P-6m2 MoP(10-10) on P42/mnm CoF2(100), fit 4
functional: r2SCAN+rVV10
remark: this method failed a lab check: work of separation
ideal work of separation (W_sep): 0.647 J/m^2

I4/mmm Cs2HgO2(101) on Pnma SrHfO3(010), fit 2
functional: r2SCAN+rVV10
ideal work of separation (W_sep): 1.05 J/m^2
shortest distance across the interface: 2.13 angstrom
interface dipole potential step ΔV: -3.47 eV

fcc Al (110) deposited on CsCl-type NdHg (110)
functional: r2SCAN+rVV10
ideal work of separation (W_sep): 1.84 J/m^2
shortest distance across the interface: 2.73 angstrom
ΔΦ (Al relative to NdHg): 0.750 eV

hexagonal Tm (0001) deposited on cubic LaSn₃ (111)
functional: r2SCAN+rVV10
ideal work of separation (W_sep): 2.53 J/m^2
shortest distance across the interface: 3.11 angstrom
ΔΦ (Tm relative to LaSn₃): -0.0647 eV

orthorhombic IrSi (101) deposited on cubic ScPtSb (110)
functional: r2SCAN+rVV10
remark: this method failed a lab check: work of separation
ideal work of separation (W_sep): 2.45 J/m^2

cubic LaSn₃ (111) deposited on fcc Cu (111)
functional: r2SCAN+rVV10
ideal work of separation (W_sep): 2.28 J/m^2
shortest distance across the interface: 2.62 angstrom
ΔΦ (LaSn₃ relative to Cu): -1.18 eV

Fm-3m YB12(110) on I222 Ag2BaSnS4(100)
functional: r2SCAN+rVV10
remark: this method failed a lab check: work of separation
ideal work of separation (W_sep): 1.41 J/m^2

orthorhombic ZrSi (111) deposited on tetragonal Y₂BiO₂ (103)
functional: r2SCAN+rVV10
ideal work of separation (W_sep): 1.43 J/m^2
shortest distance across the interface: 1.80 angstrom
ΔΦ (ZrSi relative to Y₂BiO₂): 0.485 eV

cubic C (100) deposited on orthorhombic Ca₂SiO₄ (110), fit 4
functional: r2SCAN+rVV10
ideal work of separation (W_sep): 0.222 J/m^2
shortest distance across the interface: 2.79 angstrom
interface dipole potential step ΔV: 1.64 eV

β′-TaRu (101) deposited on tetragonal CuAl₂ (101)
functional: r2SCAN+rVV10
ideal work of separation (W_sep): 3.85 J/m^2
shortest distance across the interface: 2.45 angstrom
ΔΦ (TaRu relative to CuAl₂): -0.0396 eV

Pm-3n V3Sn(100) on P42/mnm SnO2(100)
functional: r2SCAN+rVV10
remark: this method failed a lab check: work of separation
ideal work of separation (W_sep): 3.94 J/m^2

zinc-blende ZnTe (111)B deposited on trigonal SrMg₂As₂ (0001), fit 3
functional: r2SCAN+rVV10
ideal work of separation (W_sep): 0.956 J/m^2
shortest distance across the interface: 2.32 angstrom
interface dipole potential step ΔV: 0.690 eV